| compound | space group | system | method | work function [eV] | lab value |
|---|---|---|---|---|---|
| Zr3Ru4Bi | P4/mmm | (112) surface | r²SCAN+rVV10 | 4.14 | - |
| tetragonal YB4 (yttrium tetraboride) | P4/mbm | (111) facet | r2SCAN | 3.14 | YB4 (phase not stated): work function 3.45 eV (1890 K, effective work function, approximate, thermionic emission) |
| hexagonal Be4Si3BC3N | P6_3mc | (10-10) facet | r2SCAN | 3.83 | - |
| Rh2TiSn | Fm-3m | (331) surface | r2SCAN | 3.92 | - |
| monoclinic MgCr3N4 | P2_1/m | (012) facet | r2SCAN | 4.06 | - |
| tetragonal ScHfN2 | I4_1/amd | (100) facet | r2SCAN | 1.82 | - |
| monoclinic Zr5Ge2 | C2/c | (30-1) facet | r2SCAN | 3.60 | - |
| CrCoB | Pnma | (112) surface | r2SCAN | 4.68 | - |
| hexagonal Ni6P2S | P-62m | (30-32) facet, ISPIN = 1 | r²SCAN+rVV10 | 5.01 | - |
| Ta4Pt4In3Ga | P-43m | (110) surface | r²SCAN+rVV10 | 4.41 | - |
| La5ON4 | I4/m | (100) surface | r²SCAN+rVV10 | 1.67 | - |
| tetragonal Ta2Te | P4/nmm | (001) facet | PBEsol | 3.77 | - |
| tetragonal LaRu2Si2 | I4/mmm | (001) facet | r²SCAN+rVV10 | 2.08 | - |
| tetragonal LaCo3Ga4 | P4/mmm | (101) facet | r2SCAN | 3.36 | - |
| orthorhombic Ti3CuAu2 | Pmma | (021) facet | PBEsol | 4.00 | - |
| tetragonal ZrRuIr2 | P4/mmm | (111) facet | r2SCAN | 4.53 | - |
| Pt2AuAl | P4/mmm | (102) surface | r2SCAN | 5.18 | - |
| tetragonal Mn2FeRh3Sb2 | P-4m2 | (111) facet | r2SCAN | 4.29 | - |
| trigonal Ti2W | P-3m1 | (11-20) facet | r2SCAN | 4.54 | - |
| orthorhombic MgW2N4 | Pnnm | (310) facet | r2SCAN | 5.37 | - |
| orthorhombic ZrIrAu | Cmcm | (010) facet | r2SCAN | 4.81 | - |
| tetragonal HfTaC2 | I4_1/amd | (100) facet | r2SCAN | 3.28 | - |
| hexagonal BaCuGe | P6_3/mmc | (10-11) facet | r2SCAN | 2.89 | - |
| cubic Laves phase YCo2 | Fd-3m | (311) surface | r2SCAN | 3.32 | - |